First-principles data

- free pair of neutral lithium and cesium atoms, lowest-energy spin-unrestricted solution found: scalar-relativistic PBE0 (remark: unlike r2SCAN's) N↑ − N↓ at 0.4 Å separation 0.00, N↑ − N↓ at 1.1 Å separation 0.00, N↑ − N↓ at 1.2 Å separation 0.00, N↑ − N↓ at 1.3 Å separation 0.00, N↑ − N↓ at 1.4 Å separation 0.00, N↑ − N↓ at 1.5 Å separation 0.00
- gaseous Sn(NEtMe)3, name: tris(ethylmethylamido)tin: ωB97X-D3(BJ) zero-point vibrational energy (ZPVE) 9.035 eV
- Ga-Zn-O in the amorphous phase (Ga:Zn at. ratio 5:1), Ga atom (neighbours O at 1.85, 1.85, 1.86 and 1.87 Å; nearest metal Ga at 2.75 Å; 4.58 Å from the defect) at an O vacancy (charge +1; the missing O was bonded to 3 Ga; nearest metals Ga at 1.7 Å, Ga at 1.7 Å, Ga at 1.9 Å, Ga at 3.2 Å and Zn at 3.3 Å): LAK on r²SCAN geometries (remark: not checked against measurements; a learned potential made the glass; the isotropic part lacks core polarization; this form is never the stable one in HSE06) a_iso for ⁶⁹Ga 77.9 MHz, ⁶⁹Ga principal HFCC (smallest in magnitude) 75.3 MHz, intermediate-magnitude principal component of the gallium-69 hyperfine interaction 75.4 MHz, principal ⁶⁹Ga hyperfine coupling constant of largest magnitude 82.9 MHz
- amorphous indium gallium zinc oxide (In:Ga:Zn = 2:1:3 in atomic ratio) with interstitial hydrogen, in charge state -1, bonded as H–O(Zn)(In)2 with O–Zn 2.12 Å and O–In 2.24, 2.26 Å, next O 1.62 Å from H: r2SCAN meta-GGA (remark: a learned potential made the glass; this method's wavenumbers just missed their lab check) harmonic O–H stretch wavenumber 2882 cm⁻¹, O–H distance 1.006 Å, H Bader charge 0.61 e
- NH2/NH-terminated β-Si3N4(0001) with 6.0 NH2 nm⁻² and 6.0 NH nm⁻², Zn atom (bonded to 2 C, and to N of the surface) of intact adsorbed ZnEt2, adsorbed at a surface density of 0.67 × 10¹⁴ per cm²: r²SCAN ΔSCF on r²SCAN+rVV10 geometries (remark: not checked against measurements) core-level Zn 2p3/2 binding-energy shift (relative to Zn bonded to 2 C in gaseous ZnEt2) -3.03 eV, initial-state part of the Zn 2p3/2 shift (relative to Zn bonded to 2 C in gaseous ZnEt2) -1.88 eV, final-state (screening) part of the Zn 2p3/2 shift (relative to Zn bonded to 2 C in gaseous ZnEt2) -1.15 eV
- OH-covered wurtzite ZnO(0001) with 5.6 bridging OH groups per nm², reaction O-H* + Ga(NMe2)3 → O-Ga(NMe2)2* + HNMe2 (first ligand exchange), surface supercell of 1.08 nm²: r²SCAN+rVV10 (remark: not checked against measurements; the polar slab has an unscreened field) adsorption energy of the reactant before it reacts (negative values mean binding) -2.66 eV, reaction energy ΔE, separated reactants → separated products -2.23 eV, reaction energy from separated reactants to separated products, best site found -2.31 eV, E(adsorbed products) − E(separated reactants), before desorption -3.09 eV, desorption energy E_des (gaseous product) 0.87 eV
- amorphous oxide with a metal composition of In:Ga:Zn = 1:1:2, Ga atom (bonded to 5 O; 3.82 Å from the defect) at interstitial H (charge -1; as H on metal; nearest metals Zn at 1.7 Å, Zn at 1.7 Å, Zn at 2.7 Å, In at 2.9 Å and Zn at 3.0 Å): LAK on r²SCAN geometries (remark: such values missed their lab check; a learned potential made the glass; usually not the lowest form at this charge) C_Q(⁷¹Ga) 9.0 MHz
- hexagonal Os (space group P6_3/mmc), isolated 1.1 nm thick (11-20) slab, number of atomic layers N = 8: RPBE on rescaled r²SCAN geometries (remark: the relaxation wasn't fully converged; functionals differ widely on its moments) maximum magnetic moment per atomic site 0.00 Bohr magnetons
- a shorted capacitor of tetragonal (P4mm) PbTiO3 (001) between Pt(001) electrodes, 17 cation planes thick, ending in TiO2, fcc Pt strained to fit the film, abrupt single-domain model, with Nb in place of all the outermost cations at its top interface, polarized toward the top interface: r²SCAN+rVV10 (remark: the same calculation in HSE06 missed its lab check) electron SBH at the interface on the tail side of the polarization vector 0.91 eV, n-type Schottky barrier with polarisation pointing towards the interface 0.77 eV, hole SBH at the interface on the tail side of the polarization vector 1.13 eV, hole injection barrier at the electrode to which the polarization points 1.27 eV
- In-Ga-O in the amorphous phase (In:Ga at. ratio 1:1), O atom (bonded to 1 In and 2 Ga; to 2 In and 2 Ga without the defect; 3.22 Å from the defect) at an O vacancy (charge 0; the missing O was bonded to 1 In and 2 Ga; nearest metals Ga at 1.6 Å, In at 2.2 Å, Ga at 3.1 Å, Ga at 3.7 Å and In at 3.8 Å): HSE06 on r²SCAN geometries (remark: such values missed their lab check; a learned potential made the glass) NQCC C_Q for ¹⁷O 4.58 MHz
- free pair of neutral zinc and iridium atoms, zero of energy at infinitely separated atoms, lowest electronic state obtained: scalar-relativistic LDA (remark: not checked against measurements; lacks spin-orbit coupling, which matters here) pair interaction energy at an interatomic distance of 1.6 Å 8.083 eV, pair interaction energy at an interatomic distance of 1.8 Å 1.316 eV, pair interaction energy at an interatomic distance of 2 Å -1.192 eV, pair interaction energy at an interatomic distance of 2.2 Å -1.628 eV
- clean Ru(0001) surface, N atom (in C2H6N; bonded to 2 C, and to 2 Ru of the surface) of the adsorbed product of the step SiMe3(NMe2) → SiMe3* + NMe2*, adsorbed at a surface density of 0.99 × 10¹⁴ per cm²: RPBE ΔSCF on r²SCAN+rVV10 geometries (remark: its lab check passed, but had no case like this; the product may have lower forms) N 1s binding energy (referenced to the Fermi level, calibrated to one measured line) 398.46 eV